Computed values

[ωB97X-D3(BJ)] the product complex of the gas-phase abstraction RhCl3 + SiH3 → RhCl2 + SiH3Cl, doublet (remark: a ground state's spin is unsure): S_rel (298 K, 1 bar, separated reactants as zero) = -152.6 J/(mol K)
[HSE06-D3(BJ) on r²SCAN+rVV10 geometries] one F atom on free-standing monolayer 1H-MoS2 with O in place of one S of the upper face (remark: r2SCAN+rVV10 missed the one such barrier measured; the atom probably desorbs more easily than it passes; partly strain, at r2SCAN+rVV10's lattice constant): barrier to pass through the sheet from where it lands (from above) = 3.29 eV, barrier to pass through the sheet from where it lands (from below) = 3.27 eV
[LDA on r²SCAN+rVV10 geometries] a free-standing (011) film of 8 cation layers cut from polar orthorhombic (Pca21) ZrO2, polar axis c, with 2 × (F⁻ added on the positive face and O replaced by F on the negative face) per 38 Å² cell (remark: not checked against measurements; includes the effect of the field from its faces' net charge; it may have no barrier to the lower form; rough, as the bare film leaves this phase; only metastable): energy change ΔE on adding charges to the faces of the bare film by uptake of HF and loss of H2O (per pair, negative when favoured) = -1.842 eV
[rev-vdW-DF2] reaction Ru(acac)2(CO)2* → Ru(acac)(CO)2* + acac* on Ru(0001) precovered with 7.5 H per nm², 1.59 nm² cell, acac: acetylacetonate (remark: this method missed its lab check on clean surfaces' barriers; any barrier to entering the layer is left out; the saddle is mainly another motion than the bond's breaking): transition-state energy relative to the gas-phase reactant = -1.91 eV